At the r2SCAN level, rhodium(III) phosphate (RhPO4) (#74) shows an average on-site force constant of Rh of 525 N/m, an average on-site force constant of P of 929 N/m and an average on-site force constant of O of 364 N/m.
At the r2SCAN+rVV10 level, InGeAsS (#156) shows an average on-site force constant of In of 150 N/m, an average on-site force constant of Ge of 178 N/m, an average on-site force constant of As of 149 N/m and an average on-site force constant of S of 127 N/m.
At the r2SCAN level, B2 RuHf (#221) shows an average on-site force constant of Hf of 207 N/m and an average on-site force constant of Ru of 203 N/m.
At the r2SCAN+rVV10 level, Sr4P2Se (Fd-3m) shows an average on-site force constant of Sr of 77 N/m, an average on-site force constant of P of 91 N/m and an average on-site force constant of Se of 58 N/m.
At the r2SCAN level, La6Sb4O12Se3 (Fd-3m) shows an average on-site force constant of La of 171 N/m, an average on-site force constant of Sb of 273 N/m, an average on-site force constant of O of 159 N/m and an average on-site force constant of Se of 56 N/m.
At the r2SCAN+rVV10 level, magnesium selenide (MgSe) (#160) shows an average on-site force constant of Mg of 100 N/m and an average on-site force constant of Se of 112 N/m.
At the r2SCAN+U level, CoKCs2F6 (#71) shows an average on-site force constant of Cs of 35 N/m, an average on-site force constant of K of 61 N/m, an average on-site force constant of Co of 354 N/m and an average on-site force constant of F of 83 N/m.
At the r2SCAN+U level, NiAuF6 (R-3) shows an average on-site force constant of Ni of 232 N/m, an average on-site force constant of Au of 626 N/m and an average on-site force constant of F of 128 N/m.
At the r2SCAN+rVV10 level, CrCuBaTe3 (#11) shows an average on-site force constant of Ba of 62 N/m, an average on-site force constant of Cu of 54 N/m, an average on-site force constant of Cr of 119 N/m and an average on-site force constant of Te of 95 N/m.
According to r2SCAN, RuGdO4 (#15) has an average on-site force constant of Gd of 199 N/m, an average on-site force constant of Ru of 539 N/m and an average on-site force constant of O of 201 N/m.
At the r2SCAN level, Y2P4O13 (C2221) shows an average on-site force constant of Y of 240 N/m, an average on-site force constant of P of 1046 N/m and an average on-site force constant of O of 381 N/m.
At the r2SCAN level, Sc3O2F5 (#62) shows an average on-site force constant of Sc of 264 N/m, an average on-site force constant of O of 222 N/m and an average on-site force constant of F of 122 N/m.
At the r2SCAN+rVV10 level, CsPSeS2 (Immm) shows an average on-site force constant of Cs of 31 N/m, an average on-site force constant of P of 351 N/m, an average on-site force constant of Se of 128 N/m and an average on-site force constant of S of 146 N/m.
According to r2SCAN+rVV10, Ba2Zn2Bi2O (P63/mmc) has an average on-site force constant of Ba of 71 N/m, an average on-site force constant of Zn of 87 N/m, an average on-site force constant of Bi of 91 N/m and an average on-site force constant of O of 106 N/m.
At the r2SCAN+U+rVV10 level, WBrCl3 (#2) shows an average on-site force constant of W of 278 N/m, an average on-site force constant of Br of 107 N/m and an average on-site force constant of Cl of 101 N/m.
At the r2SCAN+rVV10 level, In3ScY2Se6 (#12) shows an average on-site force constant of Y of 120 N/m, an average on-site force constant of Sc of 101 N/m, an average on-site force constant of In of 21 N/m and an average on-site force constant of Se of 80 N/m.
According to r2SCAN, 2H-CuYO2 has an average on-site force constant of Y of 218 N/m, an average on-site force constant of Cu of 183 N/m and an average on-site force constant of O of 201 N/m.
According to r2SCAN+U+rVV10, Cr2ZnF12 (#2) has an average on-site force constant of Zn of 163 N/m, an average on-site force constant of Cr of 689 N/m and an average on-site force constant of F of 165 N/m.
According to r2SCAN, CoScC2 (#129) has an average on-site force constant of Sc of 178 N/m, an average on-site force constant of Co of 280 N/m and an average on-site force constant of C of 293 N/m.
At the r2SCAN+rVV10 level, K2Sn2Se5 (C2/c) shows an average on-site force constant of K of 26 N/m, an average on-site force constant of Sn of 171 N/m and an average on-site force constant of Se of 95 N/m.
According to r2SCAN+rVV10, lithium propionate (C3H5LiO2) (#14) has an average on-site force constant of Li of 85 N/m, an average on-site force constant of H of 223 N/m, an average on-site force constant of C of 836 N/m and an average on-site force constant of O of 421 N/m.
According to r2SCAN+rVV10, TlSbH2Cl8 (#2) has an average on-site force constant of Tl of 19 N/m, an average on-site force constant of Sb of 322 N/m, an average on-site force constant of H of 143 N/m and an average on-site force constant of Cl of 103 N/m.
According to r2SCAN, wurtzite boron phosphide (#186) has an average on-site force constant of B of 316 N/m and an average on-site force constant of P of 368 N/m.
At the r2SCAN level, Zn3ScGaO6 (R3m) shows an average on-site force constant of Zn of 175 N/m, an average on-site force constant of Sc of 227 N/m, an average on-site force constant of Ga of 333 N/m and an average on-site force constant of O of 211 N/m.
At the r2SCAN level, Ba2CaCuGa2F14 (C2/c) shows an average on-site force constant of Ba of 89 N/m, an average on-site force constant of Ca of 141 N/m, an average on-site force constant of Cu of 241 N/m, an average on-site force constant of Ga of 383 N/m and an average on-site force constant of F of 118 N/m.
According to r2SCAN, Zr3NbC4 (R-3m) has an average on-site force constant of Zr of 277 N/m, an average on-site force constant of Nb of 202 N/m and an average on-site force constant of C of 207 N/m.
According to r2SCAN, BiGaNi2Ti2 (#122) has an average on-site force constant of Ti of 151 N/m, an average on-site force constant of Ni of 161 N/m, an average on-site force constant of Ga of 132 N/m and an average on-site force constant of Bi of 202 N/m.
According to r2SCAN, RhCa4O6 (#167) has an average on-site force constant of Ca of 123 N/m, an average on-site force constant of Rh of 572 N/m and an average on-site force constant of O of 154 N/m.
At the r2SCAN level, CaNi2Si2 (I4/mmm) shows an average on-site force constant of Ca of 98 N/m, an average on-site force constant of Ni of 135 N/m and an average on-site force constant of Si of 161 N/m.
At the r2SCAN+rVV10 level, BaAg2GeSe2S2 (C2) shows an average on-site force constant of Ag of 52 N/m, an average on-site force constant of Ba of 61 N/m, an average on-site force constant of Ge of 238 N/m, an average on-site force constant of Se of 113 N/m and an average on-site force constant of S of 119 N/m.
At the r2SCAN+U level, BaCoOsO6 (P312) shows an average on-site force constant of Ba of 76 N/m, an average on-site force constant of Co of 473 N/m, an average on-site force constant of Os of 776 N/m and an average on-site force constant of O of 236 N/m.
According to r2SCAN, YScO2S (P4mm) has an average on-site force constant of Y of 190 N/m, an average on-site force constant of Sc of 278 N/m, an average on-site force constant of O of 205 N/m and an average on-site force constant of S of 95 N/m.